Computed values

When a surface Mo atom (bonded to H and 10 Mo; level with the adsorbate-free surface's top heavy atom; one of 3 alike) beside reacted SiH4 (split into SiH (on Mo) and 3 × H (on Mo)) on bare Mo(110) (coverage 0.89 per nm²) is calculated with RPBE ΔSCF on r²SCAN+rVV10 geometries (remark: its lab check passed, but had no case like this; other products may be lower), the Mo 3d5/2 BE (vs. E$_{F}$, one-point calibration to experiment) is 227.70 eV and the ΔE$_{B}$(Mo 3d5/2) relative to the substrate line is -0.20 eV.